Computed values

| Formula | Space group | Case | Functional | Result |
|---|---|---|---|---|
| AgAuCu4 | Amm2 | 1 + 1 superlattice | GGA-PBEsol | average DOS within approximately ±0.4 eV of the Fermi level 0.282 states/eV per atom |
| aluminum diboride (AlB2) | P6/mmm, hexagonal | - | GGA-PBEsol | average DOS within approximately ±0.4 eV of the Fermi level 0.125 states/eV per atom |
| HfFeZn2Ag2 | P-4m2, tetragonal | 2/2 superlattice | HSE06 hybrid DFT | average DOS within approximately ±0.4 eV of the Fermi level 0.286 states/eV per atom; degree of spin polarisation around E_F -35.29 %; largest local magnetic moment (spin contribution) 3.169 μB |
| VCoSi | P63/mmc, hexagonal | - | HSE06 hybrid DFT | average DOS within approximately ±0.4 eV of the Fermi level 0.622 states/eV per atom |